Computed values

Q: What does HSE06 give for Sc4Ni5Mg10O21 [C2/m]?
A: The heat of formation is -2.7 eV per atom.